Computed values

Compound	System	Functional	Remark	Result
clean copper (111) surface	bis(ethylcyclopentadienyl)ruthenium adsorbed on a full inhibitor layer of hexafluoroacetylacetone (enol) (bound by Hhfac → C5HO2F6* + ½ H2; 2.7 per nm²), 1.48 nm² supercell, gas pressure 10 Pa	transition-state theory on rev-vdW-DF2//r2SCAN+rVV10	not checked against measurements; the inhibitors move aside, over an unknown barrier; with estimated vibrations	log10 of the equilibrium fractional coverage by the intact molecule, ignoring reactions (250 °C) -10.9
amorphous Si3N4 with 4.3 NH2 and 4.3 NH per 100 Å² of surface	RuO4 adsorbed on a full inhibitor layer of 2,2,6,6-tetramethyl-3,5-heptanedione (enol) (bound by Hthd + NH2* → C11H19O2* + NH3; 1.7 per nm²), 1.16 nm² supercell, gas pressure 10 Pa	transition-state theory on optB88-vdW//r2SCAN+rVV10	not checked against measurements; its electronic state is in doubt; one patch of a glass that a learned potential made; the slab has a lower form; with estimated vibrations	log10 of the equilibrium fractional coverage by the intact molecule, ignoring reactions (250 °C) -5.8
clean molybdenum (110) surface	triethylaluminium adsorbed on a full inhibitor layer of butanethiol (bound by BuSH → C4H9S* + ½ H2; 5.9 per nm²), less one molecule per cell,, 1.54 nm² supercell, gas pressure 10 Pa	transition-state theory on rev-vdW-DF2//r2SCAN+rVV10	not checked against measurements; with estimated vibrations	log10 of the equilibrium fractional coverage by the intact molecule, ignoring reactions (250 °C) -9.2
clean tungsten (110) surface	bis(cyclopentadienyl)dihydridomolybdenum adsorbed on a full inhibitor layer of aniline (bound by aniline → C6H6N* + ½ H2; 2.0 per nm²), less one molecule per cell,, 1.48 nm² supercell, gas pressure 10 Pa	transition-state theory on r2SCAN+rVV10	not checked against measurements; with estimated vibrations	log10 of the equilibrium fractional coverage by the intact molecule, ignoring reactions (250 °C) 0.0
dried a-SiO2 with strained, exposed Si sites and 1.4 free OH/nm²	Mo(CO)6 adsorbed, 1.45 nm² supercell, gas pressure 10 Pa	transition-state theory on r2SCAN+rVV10	not checked against measurements; one patch of a glass that a learned potential made; the slab has a lower form	log10 of the equilibrium fractional coverage by the intact molecule, ignoring reactions (250 °C) -7.6
bare TiN(100)	WF6 adsorbed on a full inhibitor layer of bis(dimethylamino)dimethylsilane (bound by SiMe2(NMe2)2 → SiC4H12N* + C2H6N*; 1.1 per nm²), less one molecule per cell,, 1.78 nm² cell, gas at 10 Pa	transition-state theory on rev-vdW-DF2//r2SCAN+rVV10	not checked against measurements; its electronic state is in doubt; with estimated vibrations	log10 of the equilibrium fractional coverage by the intact molecule, ignoring reactions (400 °C) 0.0
clean ruthenium (0001) surface	dicarbonyl(cyclopentadienyl)cobalt adsorbed on a full inhibitor layer of acetylacetone (enol) (bound by Hacac → C5H7O2* + ½ H2; 2.5 per nm²), less one molecule per cell,, 1.57 nm² supercell, gas pressure 10 Pa	transition-state theory on optB88-vdW//r2SCAN+rVV10	not checked against measurements; with estimated vibrations	log10 of the equilibrium fractional coverage by the intact molecule, ignoring reactions (250 °C) -5.4
amorphous Ta2O5 with 4.7 OH per nm²	H2O adsorbed on a full inhibitor layer of bis(dimethylamino)dimethylsilane (bound by SiMe2(NMe2)2 + H* → SiC4H12N* + C2H7N; 3.1 per nm²), 1.27 nm² cell, gas at 10 Pa	transition-state theory on ωB97M-V//r2SCAN+rVV10	r2SCAN+rVV10 missed its lab check on layers' densities and losses; one patch of a glass that a learned potential made; the slab has a lower form	log10 of the equilibrium fractional coverage by the intact molecule, ignoring reactions (250 °C) -5.1